Computed values

At the r²SCAN+U level, orthorhombic copper scandium oxide (Cu₃ScO₆) in #65 shows a largest atom-resolved magnetic moment of 0.94 μB, a magnetisation μ0M of 0.00 T and an energy advantage of parallel spin alignment over the best alternative arrangement of -46 meV per magnetic atom. At the r²SCAN+rVV10 level, a (201)-oriented tetragonal KMg₂SbP surface in #129 (remark: perhaps lowered by a distortion) shows a surface formation energy of 0.47 J/m2. According to DFT (PBEsol), tetragonal yttrium zirconium iridium silicide (Y₄ZrIr₂Si) in #140 has an elastic shear modulus of 33 GPa and an elastic modulus (E) of 88 GPa. At the r2SCAN meta-GGA level, Mg3MoN4 in P-43m shows an elastic shear modulus of 66 GPa and an elastic modulus (E) of 170 GPa. According to Boltzmann equation in r²SCAN, orthorhombic Be₂B₂O₅ in #36 (temperature: 300) has a κl,avg at T = 300 K (r²SCAN) of 60.5 W/mK, a lowest directional κL at 300 K (r2SCAN, phonon BTE) of 32.91 W/mK, a κL,max/κL,min at 300 K (r2SCAN, BTE) of 3.06, a mean relative spectral width of the phonon modes at 300 K from Boltzmann transport theory at the r²SCAN level of 0.50 % and a relative coherence contribution to the lattice thermal conductivity at 300 K (BTE, r2SCAN) of 1.00 %. At the r2SCAN meta-GGA level, Hf4CN3 in P-3m1 shows an rms group velocity of electrons at the Fermi energy of 7.09 10⁵ m/s, an a-axis plasma frequency of 5.17 eV, a plasma frequency for light polarized along b of 5.17 eV and a plasma frequency ωp along c of 3.14 eV. According to HSE06 hybrid DFT, LiMgBr3 in R-3 has a calculated direct gap Eg^dir of 5.59 eV. According to r2SCAN meta-GGA, a (111) slab of tetragonal MnGeN₂ (manganese germanium nitride) in #122 (remark: may be polar) has a surface formation energy of 1.91 J/m2.